Calculated properties

CoFeB$_2$ (I$\bar{4}$m2, no. 119), -1.5% biaxial strain in the (001) plane | GGA-PBE | lattice constant a: 2.899 Å | lattice constant c: 14.84 Å | density: 7.265 g/cm³ | mean distance to the nearest neighbour: 1.949 Å | shortest distance from B to its first shell of neighbours: 1.791 Å | longest distance from B to its first shell of neighbours: 1.791 Å
Mo$_3$S$_4$Se$_2$ (P3m1, no. 156), on the lattice of Hf3S4Se2 | rev-vdW-DF2 | mean distance to the nearest neighbour: 2.526 Å | mean distance from the Mo site to its 6 nearest neighbours: 2.543 Å
bcc ruthenium | GGA-PBE | density of states within about 0.2 eV of the Fermi level: 2.045 states/eV per atom | mean Fermi velocity: 3.536 10⁵ m/s
Ti2TaVSi4 (Pmm2), +1.5% biaxial strain in the (001) plane | GGA-PBE | volume: 15.0 Å³ per atom
PtZrSi (P4$_2$22, no. 93), +1% uniaxial strain along [100] | GGA-PBE | calculated band gap: 0.00 eV
aluminum telluride (R3, no. 146), +1.5% shear strain between [1-100] and [0001] | GGA-PBE | energy relative to the unstrained cell: 0.241 meV/atom | shear stress: 0.161 GPa
In$_3$VO$_6$ (R3, no. 146) | GGA-PBEsol | density of states within about 0.2 eV of the Fermi level: 0.514 states/eV per atom | spin polarisation near the Fermi level: 96.05 %
NbGaCGe (P3m1, no. 156) | GGA-PBE | density of states within about 0.2 eV of the Fermi level: 0.442 states/eV per atom